| Crystal | Space group | System | Method | Remark | Result |
|---|---|---|---|---|---|
| interstitial O in amorphous In-Ga-Zn-O with an In:Ga:Zn atomic ratio of 3:1:2 | - | charge -1, with O bonded to Zn at 2.01 Å, In at 2.12 Å, In at 2.12 Å, In at 2.13 Å | r2SCAN meta-GGA | a learned potential made the glass | net atomic charge of that O from Bader analysis -1.28 e |
| 2×1 reconstruction of the clean Si(001) surface | - | reaction H2O(g) → OH* + H* (dissociative adsorption) at neighbouring atoms of two dimers in one row (bare Ge and bare Ge), surface cell area 2.36 nm² | transition-state theory on HSE06-D3(BJ)//r2SCAN+rVV10 | r2SCAN+rVV10 missed its lab check on barriers; a state with two lone dangling bonds may have a lower, spin-polarized form; the adsorbed state is at another site | log₁₀ of the first-order rate constant for reaction from the adsorbed state, in s⁻¹, at 400 °C 4.4; log₁₀ of the first-order rate constant for reaction from the adsorbed state, in s⁻¹, at 600 °C 6.2; log₁₀ of the first-order rate constant for reaction from the adsorbed state, in s⁻¹, at 800 °C 7.4; log₁₀ of the first-order rate constant for reaction from the adsorbed state, in s⁻¹, at 1000 °C 8.2 |
| the aqueous equilibrium [ZrF2(H2O)6]²⁺ + F⁻ ⇌ [ZrF3(H2O)5]⁺ + H2O | - | - | DLPNO-CCSD(T)/CBS//B3LYP-D4 plus ωB97M-V/SMD solvation with no outer waters | the same calculation in ωB97M-V/SMD missed its lab check; the method's mean absolute error on like measurements is 9.5 log units | log10 of the association constant at 25 °C 23.1 |
| Ge(100)-(2×1), with one Cl on each dimer atom | - | etch step (*Ge)2GeCl2 → the surface without it + GeCl2(g) (GeCl2 leaving; once the site has reacted with 1 HCl), 1.28 nm² cell | r2SCAN+rVV10 | this method missed its lab check on desorption; includes the strain of a crowded layer | E$_{rxn}$ to the isolated products 1.83 eV; desorption energy (E$_{des}$) of the gas-phase product 0.64 eV |
| surface reaction Ta(HI)(NH)I* → Ta(NH)I* + HI* on the N termination of ε-phase TaN(10$\bar{1}$1) | - | - | harmonic transition-state theory on r2SCAN+rVV10//rev-vdW-DF2 | the same calculation in rev-vdW-DF2 missed its lab check on barriers | log10(k$_f$/s⁻¹) at 200 °C 10.6; log10(k$_f$/s⁻¹) at 300 °C 10.9; log10(k$_f$/s⁻¹) at 400 °C 11.1; log₁₀(k_−1/s⁻¹), reverse step, per site with θ = 1 for each reacting adsorbate, T = 300 °C 8.9 |
| coherent epitaxial Re film on Hf(0001) | - | 1 ML coverage | r2SCAN+rVV10 | the slab's magnetism may be an artefact | work function, φ 4.44 eV; shortest adlayer–Hf(substrate) interatomic distance, first adlayer 2.60 Å; magnitude of the Hirshfeld spin population N↑ − N↓ per atom in the top layer 0.00 μ_B; d-band centre of the outermost atomic layer, referenced to the Fermi energy 0.07 eV |
| amorphous In-Ga-Zn oxide (In:Ga:Zn = 5:1:6) | - | O atom (bonded to 2 In and 2 Zn; 3.33 Å from the defect) at interstitial H (charge -1; as H on metal; nearest metals Zn at 1.7 Å, Zn at 1.8 Å, In at 2.6 Å, In at 2.9 Å and Ga at 3.0 Å) | r2SCAN meta-GGA | not checked against measurements; a learned potential made the glass; usually not the lowest form at this charge; without the cell's charged background, about 0.2 eV higher per unit of positive charge; with the core hole its sign may differ | ΔE$_B$(O 1s, initial state) with respect to the pristine-film O average 0.38 eV; initial-state ΔBE(O 1s) vs. the same atom without the defect 0.23 eV |
| RhAl (rhodium aluminide) | Pm$\bar{3}$m | V_Rh–Cl complex | r2SCAN meta-GGA | not checked against measurements; the small cell strains the interstitial, raising its energy | log₁₀ c$_v$ for 50% Cl trapping at 100 °C (c$_v$ in vacancies per host atom) -59.9; log₁₀ c$_v$ for 50% Cl trapping at 400 °C (c$_v$ in vacancies per host atom) -33.7; log₁₀ c$_v$ for 50% Cl trapping at 800 °C (c$_v$ in vacancies per host atom) -21.5 |
| the aqueous cleavage of the Si-N bond of Si(OH)3-N(SiH3)2 (a cluster model of silicon nitride) by H2PO4⁻ | - | 3 further explicit waters, etchant at 1 mol/L, an alternative to the lowest path found, associative path | PBE0-D3(BJ)/SMD//B3LYP-D4 | this method missed its lab check; ωB97M-V's Si-N barriers are far below those from measured etch rates | Gibbs free energy barrier at 25 °C (largest rise from the reactants or any preceding minimum) 66.0 kJ/mol |
| polar orthorhombic (Pca21) Hf0.5Zr0.5O2 with Be on 3.12% of the cation sites and compensating vacancies on 1.56% of the O sites | - | (001) film at 0% biaxial strain, one quasi-random Zr16Hf15BeO63 cell, single domain, axis 1 the long one and 3 along the polarization as counted from fluorite | r2SCAN+rVV10 | not checked against measurements | C$_{11}$ 366 GPa; C$_{22}$ 385 GPa; C$_{33}$ 376 GPa; C$_{23}$ 124 GPa; C$_{13}$ 108 GPa; C$_{12}$ 142 GPa |
| I⁻ + BCl$_2$⁺ ion-pair channel of gas-phase BCl$_2$I under electron impact | - | - | CCSD(T)//ωB97X-D3(BJ) | not checked against measurements | minimum energy thermochemically required for the reaction at 0 K 7.76 eV |
| non-crystalline In–Ga–Zn oxide with [In]:[Ga]:[Zn] = 1:1:4 | - | H atom (neighbours Zn at 1.72 Å (which has 3 O), Zn at 1.76 Å (4 O); nearest O at 2.41 and 2.44 Å) at interstitial H (charge 0; as H on metal; nearest metals Zn at 1.7 Å, Zn at 1.8 Å, Ga at 3.1 Å, Ga at 3.2 Å and Zn at 3.7 Å) | r2SCAN meta-GGA | a learned potential made the glass; the structure isn't a minimum in HSE06; this form is never the stable one in HSE06 | s-channel spin population in the atom's projector augmented-wave sphere 0.163 electrons |
| OH-terminated a-WO$_3$ (4.1 OH/nm²) as a model for tungsten native oxide | - | tetrakis(dimethylamido)hafnium adsorbed on a full inhibitor layer of bis(dimethylamino)dimethylsilane (bound by SiMe2(NMe2)2 + 2 H* → SiC4H13N* + C2H7N; 2.0 per nm²), 1.46 nm² surface unit cell | transition-state theory on ωB97M-V//r2SCAN+rVV10 | not checked against measurements; one patch of a glass that a learned potential made; other bonds change too; with estimated vibrations | Arrhenius activation energy of molecular desorption at 250 °C 0.74 eV; common logarithm of k$_{des}$ in s⁻¹ for the molecularly adsorbed species leaving intact at 150 °C 10.3; common logarithm of k$_{des}$ in s⁻¹ for the molecularly adsorbed species leaving intact at 250 °C 12.0; common logarithm of k$_{des}$ in s⁻¹ for the molecularly adsorbed species leaving intact at 350 °C 13.1 |
| 1.56 at.% C-substituted Si (Fd-3m, impurity density 7.7×10²⁰ cm⁻³) | - | neutral dopants on a regular lattice, r2SCAN cell of the dopant-free crystal, SOC off | r2SCAN meta-GGA | not checked against measurements | number of delocalized host-band carriers per dopant atom 0.00 |
| pristine NiSi(010) in the Pnma setting with b as the smallest lattice parameter | - | surface Ni atom (bonded to 4 Si, and to 2 C of the adsorbate; 0.3 Å above the adsorbate-free surface's top heavy atom) beside intact adsorbed thiophene, coverage 0.89 × 10¹⁴ cm⁻² | r2SCAN ΔSCF on r2SCAN+rVV10 geometries | its lab check passed, but had no case like this; the thin slab distorts; the surface is metastable, as it has a lower form; its calibration, in a metal, may not carry over | Ni 2p3/2 BE (vs. E$_F$, one-point calibration to experiment) 853.23 eV |
| bare α-quartz SiO2(0001), closed by siloxane bridges | - | reaction HfCl4 → HfCl3* + Cl* (dissociative adsorption), surface cell area 1.44 nm² | r2SCAN+rVV10 | the saddle may be that of another motion | Bader atomic charge Q(Si) of the reacting atom in the transition-state structure 3.27 e; Bader atomic charge Q(O) of the reacting atom in the transition-state structure -1.46 e; Bader atomic charge Q(Hf) of the reacting atom in the transition-state structure 2.47 e; Bader atomic charge Q(Cl) of the reacting atom in the transition-state structure -0.76 e |
| H-passivated Si(111) (initially one H per top-layer Si) with HCl added at a coverage of 2.6 nm⁻² | - | recoil ejection of H from the surface, H knocked outward at 0° to the surface normal, starting 0.70 Å below the highest atom, 1 H-Si bond to the substrate, 1.15 nm² supercell at 0 K | r2SCAN meta-GGA | this method missed its lab check on differences between elements' cohesive energies | neutral H removal energy at frozen geometry 3.61 eV |
| α-gallium oxide | R$\bar{3}$c | C on the Ga site, off-centre C configuration, q = +1, n$_{def}$ = 1 × 10^20 cm^-3, phonon–electron scattering omitted | PBEsol (partly with r2SCAN force constants) + T-matrix and Boltzmann transport | the same calculation in r2SCAN missed its lab check on dopants that give free carriers; the defect's scattering is probably a little low | average rate of phonon scattering by defects at 1.5 THz from bond-stiffness changes alone 6.8 ns⁻¹; average rate of phonon scattering by defects at 2 THz from bond-stiffness changes alone 22 ns⁻¹; average rate of phonon scattering by defects at 3 THz from bond-stiffness changes alone 130 ns⁻¹; average rate of phonon scattering by defects at 4 THz from bond-stiffness changes alone 130 ns⁻¹; average rate of phonon scattering by defects at 6 THz from bond-stiffness changes alone 140 ns⁻¹; average rate of phonon scattering by defects at 8 THz from bond-stiffness changes alone 170 ns⁻¹ |
| beta-silicon nitride | P6$_3$/m | Sn on the Si site, neutral charge state, isotropic average | r2SCAN + T-matrix and Boltzmann transport | this method missed its lab check; may not be converged in the phonon mesh; this method makes the pure crystal's conductivity far too high; a defect's relative effect may be much too large | defect concentration at which κ$_{latt}$(300 K) is 10% below its defect-free value 2.1e+18 cm⁻³; defect concentration at which κ$_{latt}$(300 K) is 50% below its defect-free value 3.7e+19 cm⁻³ |
| the reaction Al(CH3)BrCl* → Al(CH3)Br* + Cl* on Al-terminated γ-TiAl(110) | - | - | r2SCAN+rVV10//rev-vdW-DF2 | this method puts whole depositions too far uphill; the slab's lower magnetic state isn't used | energy change of the surface reaction, each species adsorbed on its own 0.21 eV |
| adsorbed CH$_3$COH on Rh(111) | - | - | r2SCAN+rVV10//rev-vdW-DF2 | the same calculation in rev-vdW-DF2 missed its lab check; the slab's lower magnetic state isn't used | formation energy taking CH$_4$(g), H$_2$O(g) and H$_2$(g) as reference states 1.61 eV |
| C substituting for Si at the coincidence interface of tetragonal WSi2(110) with Si-terminated 3C-SiC(111) | - | one solute atom per 0.71 nm², with SiC strained -1.7% and -2.5% to fit a 4:9 surface-cell match at 0.2° rotation | RPBE | not checked against measurements; an idealized interface, with no sites tried inside the SiC; a lower, rearranged form isn't counted | E$_{seg}$ at the most stable segregation site, relative to a substitutional site in bulk WSi$_2$ (negative if bound) -1.41 eV |
| overall reaction WCl$_6$(g) + 10 SiH$_3$Cl(g) = WSi$_2$(s) + 8 SiCl$_2$(g) + 15 H$_2$(g) | - | - | ωB97M(2) with measured sublimation enthalpies and rev-vdW-DF2's formation energy of the solid | the same calculation in ωB97M-V missed its lab check | enthalpy of reaction at 298 K 6.10 eV |
| InGaZnO$_4$ quenched into the amorphous state at 270 K ps⁻¹ | - | O atom (bonded to 1 In, 2 Ga and 1 Zn; 2.84 Å from the defect) at an O vacancy holding one H (charge +1; as H on metal; the missing O was bonded to 2 In and 1 Ga; nearest metals Ga at 1.9 Å, In at 2.1 Å, In at 2.5 Å, Ga at 3.5 Å and In at 3.5 Å) | r2SCAN meta-GGA | such values missed their lab check; a learned potential made the glass; the sign means little, as η is near 1 | nuclear quadrupole coupling constant C_Q of ¹⁷O 0.85 MHz; asymmetry parameter η of the electric field gradient tensor 0.96 |
| Pt$_2$Ca$_2$Ge | C2/c | r²SCAN geometry, b < c < a setting | r2SCAN + Boltzmann transport with a constant mean free path | this method missed its lab check; the mean Hall coefficient's sign depends on the scattering that is assumed; the bands' parts of the mean Hall coefficient nearly cancel, so unequal scattering could change even its sign; so anisotropic that a polycrystal's value can lie far from the mean | ordinary Hall coefficient R$_0$ in the weak-field limit at 295 K, averaged over directions (negative for electron-like carriers) -0.100 ×10⁻¹⁰ m³/C |
| (2,4-dimethylpentadienyl)(ethylcyclopentadienyl)ruthenium adsorbed on bare α-MoO3(010) | - | coverage 0.77 per nm², intact | r2SCAN+rVV10 | electrons probably enter the slab's conduction band, so it's sensitive to the cell and method | total Bader charge summed over the adsorbate atoms, net of nuclear charge 1.67 e; E$_{vac}$(after adsorption) − E$_{vac}$(before adsorption) -3.86 eV |
| dissociation step *CH$_3$CH(C)NC(CH$_3$)NCH(CH)CH$_3$ → *CH$_3$CH(CH)NC(CH$_3$)N + *CH$_3$CHC on the (0001) facet of Co | - | - | harmonic transition-state theory on RPBE//rev-vdW-DF2 | - | log10(k$_f$/s⁻¹) at 200 °C 5.2; log10(k$_f$/s⁻¹) at 300 °C 6.7; log10(k$_f$/s⁻¹) at 400 °C 7.7; log₁₀(k_−1/s⁻¹), reverse step, per site with θ = 1 for each reacting adsorbate, T = 300 °C 0.6 |
| H_i near the a-Al$_2$O$_3$/a-InGaZnO$_4$ interface | - | site in a-InGaZnO$_4$ at 2.1 Å from interface no. 1, bound to 1 O in the +1 state and to 1 Zn in the -1 state | HSE06 hybrid DFT | one site in one model; shallow levels aren't counted | stable charge state across the a-InGaZnO$_4$ band gap 1 e |
| La$_2$O$_3$ (lanthanum oxide) | P$\bar{3}$m1 | A-type structure, in shear on (11-20) along [0001], other stresses relaxed | DFT (PBEsol) | the same calculation in r2SCAN missed its lab check; the indices depend on the axes' setting, which may be turned 180° about c from the usual one | theoretical strength in shear τ$_{th}$ (first local maximum of the Cauchy stress) 5.99 GPa |
| an N dangling bond (backed by two Si) near the interface of Si3N4 on the polar faces of Al0.25Ga0.75N | - | 3.3 Å into the amorphous Si3N4 from interface 2, the N face, (000-1), of Al0.25Ga0.75N against Si3N4, total charge +1, reaction: N-H + H on an anion → bare N + H2 | r2SCAN + harmonic transition-state theory | one path at one site in one model; a lower spin state wasn't relaxed; only H's modes are counted; no tunnelling; not checked against measurements | ratio of forward rate constants for H and D, k$_f$(H)/k$_f$(D), at 125 °C 15.9; ratio of forward rate constants for H and D, k$_f$(H)/k$_f$(D), at 400 °C 4.7 |
| non-crystalline In–Ga–Zn oxide with [In]:[Ga]:[Zn] = 3:2:1 | - | Zn atom (bonded to 4 O; 3.41 Å from the defect) at interstitial H (charge -1; as H on metal; nearest metals In at 1.7 Å, Zn at 2.8 Å, In at 3.1 Å, Ga at 3.2 Å and Ga at 3.2 Å) | r2SCAN meta-GGA | such values missed their lab check; a learned potential made the glass; usually not the lowest form at this charge | ⁶⁷Zn NMR quadrupolar coupling parameter C_Q 22.4 MHz; asymmetry parameter η of the electric field gradient tensor 0.55 |
| clean Ru(0001) surface | - | bis(ethylcyclopentadienyl)ruthenium adsorbed on a full inhibitor layer of C6H6 (bound by C6H6 → C6H6*; 2.5 per nm²), 1.57 nm² surface unit cell | transition-state theory on rev-vdW-DF2//r2SCAN+rVV10 | not checked against measurements; with estimated vibrations | Arrhenius activation energy of molecular desorption at 250 °C 0.58 eV; common logarithm of k$_{des}$ in s⁻¹ for the molecularly adsorbed species leaving intact at 150 °C 11.3; common logarithm of k$_{des}$ in s⁻¹ for the molecularly adsorbed species leaving intact at 250 °C 12.6 |